DFT results

- YVCu$_{2}$Te$_{4}$ (#10): PBEsol lowest optical phonon frequency at Γ (imaginary shown as negative) 23.17 cm-1
- Cd2HgMgSe4 (Pmm2), on the lattice of Cd2HgMgS4: HSE06 ⟨d$_{NN}$⟩ 2.501 angstrom, average nearest-neighbor distance at the 4-coordinate Se site 2.529 angstrom
- B2 TiCu: AM05+SOC computed energy band gap 0.00 eV
- InGaNSb (#6), with the lattice vectors of InGaNAs: r2SCAN mean density of states in a window of roughly ±0.2 eV centred on E$_{F}$ 0.298 states/eV per atom
- AgTlI$_{2}$ (#140), at 4 gigapascals: PBEsol lowest optical phonon frequency at Γ (imaginary shown as negative) 25.36 cm-1
- Cs2SN2 (R-3m): HSE06 computed energy band gap 2.16 eV
- Ta$_{4}$NbW (#12), biaxial ε$_{∥}$ = +1.6%, (010) plane: HSE06 mean density of states in a window of roughly ±0.2 eV centred on E$_{F}$ 0.925 states/eV per atom, strain-induced change in total energy 9.485 meV/atom, average in-plane stress (tensile positive) 4.924 GPa
- Ba3P2O2Se6 (P-3m1): MACE-MPA-0+D3(BJ) (machine-learned potential) formation enthalpy -1.57 eV per atom
- Rb2PdF5 (P4/mmm), +1.2% biaxial strain in the (100) plane: r2SCAN mean density of states in a window of roughly ±0.2 eV centred on E$_{F}$ 0.071 states/eV per atom, strain-induced change in total energy 1.421 meV/atom, average in-plane stress (tensile positive) 0.955 GPa
- Cu2GeS3 (P31m): r2SCAN crystal density 4.429 g/cm3, ⟨d$_{NN}$⟩ 2.232 angstrom, length of lattice vector a 6.455 angstrom, c-axis lattice parameter 6.150 angstrom, shortest Cu nearest-neighbor distance 2.230 angstrom; vs observed: Cu2GeS3 (tetragonal): density = 4.46 g/cm³ (experimental, not X-ray)
- kesterite-type Cu$_{2}$ZnGeTe$_{4}$: vdW-DF3-opt2 volume 27.4 Å³/atom
- AgPtCu4 (F-43m): HSE06 mean density of states in a window of roughly ±0.2 eV centred on E$_{F}$ 0.297 states/eV per atom
- PbAg$_{2}$Se$_{2}$ (#164): PET-OMAD-S (machine-learned potential) lowest optical phonon frequency at Γ (imaginary shown as negative) 54.74 cm-1
- ordered Mg$_{0.5}$Hg$_{0.5}$Te (#122), at 2 gigapascals: HSE06 computed energy band gap 1.76 eV
- RbCaH$_{2}$F (#123): WC hole effective mass (harmonic mean over directions) 0.818 mₑ
- CsHgInBr6 (P312): TASK computed energy band gap 3.35 eV